Calculated properties

amorphous SiO2 with 4.1 OH per nm², reaction O-H* + HfCl4 → O-HfCl3* + HCl at a full inhibitor layer of bis(dimethylamino)dimethylsilane (bound by SiMe2(NMe2)2 + H* → SiC4H12N* + C2H7N; 2.1 per nm²), less one molecule per cell,, 1.45 nm² cell, gas at 10 Pa | transition-state theory on r2SCAN+rVV10 (remark: not checked against measurements; an unconfirmed saddle; one patch of a glass that a learned potential made; the reference layer relaxed to a lower form; the slab has a lower form; with estimated vibrations) | Arrhenius activation energy of the reaction from the adsorbed state (250 °C) 0.70 eV | log10 of the prefactor of the reaction from the adsorbed state in s⁻¹ (250 °C) 13.1 | log10 of the rate constant of the reaction from the adsorbed state in s⁻¹ (250 °C) 6.4 | log10 of the reaction probability per collision (250 °C) -0.5